Calculated properties

Q: What does hybrid DFT (HSE06) give for Tl2NbBr2I4 (I4/mmm) (on the lattice of Cs2NbBr2I4) (remark: doubtful: a missing or small moment may come from starting with too little spin, or none)?
A: The N(E) within ~0.2 eV of EF is 0.431 states/eV per atom.

Task: estimate the hybrid DFT (HSE06) result for Sn2 Ta1 (Fddd, orthorhombic).
Answer: N(E) within ~0.4 eV of EF 0.407 states/eV per atom

Task: estimate the hybrid DFT (HSE06) result for Ba3 Co1 Cu2 La6 (P3̄1m, trigonal).
Answer: ΔEf 0.10 eV atom⁻¹

Q: What does PET-OMat-S+D3(BJ) (machine-learned potential) give for Br4 C6 O6 Ru2 (C2/m, monoclinic) ([100]–[010] shear strain: +1.2%)?
A: The energy difference ΔE with respect to the unstrained lattice is 0.023 meV per atom and the shearing stress (τ) is 0.049 GPa.

Q: What does hybrid DFT (HSE06) give for Zn6NAsBi2 (Fm-3m)?
A: The N(E) within ~0.2 eV of EF is 0.212 states/eV per atom.

Task: estimate the DFT (PBEsol) result for BeZn2SeTe2 (P3m1).
Answer: electron band mass 0.12 m0

Q: What does hybrid DFT (HSE06) give for C4 Mo1 Si3 (Fmm2, orthorhombic) (Aem2-type ordering) (remark: doubtful: it includes the strain energy of another functional's geometry)?
A: The energy per atom referenced to the Pmm2 atomic arrangement is 12.21 meV per atom.

Q: What does hybrid DFT (HSE06) give for Br2 S1 Sn2 (R3̄m, rhombohedral)?
A: The calculated band-gap energy is 1.25 eV.

Q: What does DFT (r2SCAN) give for Mg1 Pd2 Zr1 (Fm3̄m, cubic)?
A: The N(E) within ~0.2 eV of EF is 0.609 states/eV per atom, the avg. Fermi velocity vF is 5.462 10⁵ m/s, the arithmetic mean of the Voigt and Reuss shear moduli is 38.84 GPa, the polycrystalline Young's modulus (Hill) is 106.1 GPa, the C11 is 168.4 GPa and the C12 is 113.2 GPa.

Task: estimate the DFT (PBEsol) result for Ag2 Cd1 S1 Sn1 Te3 (Cm, monoclinic) (Cm atomic arrangement with 50% mixed pairs).
Answer: transverse elastic wave velocity in the polycrystal 1.521 km s⁻¹ and θD^el 163.7 K

Q: What does GW (G0W0 from r2SCAN) give for SiC (carborundum) (P3m1, trigonal) ((112̄0) biaxial strain, ε = +2%)?
A: The calculated band-gap energy is 2.58 eV.
As measured, unstrained SiC (4H, P63mc) has a band gap of 3.26 eV (below 5 K).

Q: What does HSE12s give for Hf1 S6 Ti1 V1 (P3m1, trigonal)?
A: The largest local spin magnetic moment μ_spin is 1.190 μ_B.

Q: What does PET-OMat-S (machine-learned potential) give for Co1 Ni2 (C2/m, monoclinic) (-1% strain applied along the [010] axis)?
A: The average volume per atom is 10.7 Å^3/atom.

Task: estimate the B3LYP result for Be1 Hg1 Pb1 Se3 (Cm, monoclinic) (with the lattice vectors of BeCdHgSe₃).
Answer: calculated band-gap energy 1.92 eV

Task: estimate the DFT (r2SCAN) result for Ti2MnPt2CuAl2 (P-4m2).
Answer: N(E) within ~0.2 eV of EF 0.276 states/eV per atom, arithmetic mean of the Voigt and Reuss shear moduli 85.79 GPa, polycrystalline Young's modulus (Hill) 224.2 GPa, C11 330.8 GPa, C12 92.14 GPa and C13 158.5 GPa

Q: What does TASK give for Pb1 S1 Se1 Zn1 (P6₃mc, hexagonal) (remark: doubtful)?
A: The hole eff. mass (directional harmonic avg.) is 0.733 m0.